DFT results

Hf<sub>4</sub>C<sub>3</sub>N [R-3m], (11-20) facet, 8.1 Å film by GGA-PBE -> electronic DOS in a window of about ±0.2 eV centered on the Fermi energy 0.278 states/eV per atom
KAlTi2O6 [Amm2], (110) surface, 4.3 Å film by DFT-LDA -> electron affinity χ 3.42 eV